Formula	Space group	Theory	Spacing between the uppermost valence band and the next one of like spin [eV]
Cl1 I5 Np1 Rb2	#107	r2SCAN+rVV10	0.00
F6 Fe1 In2 Na1	#225	r2SCAN+U	0.00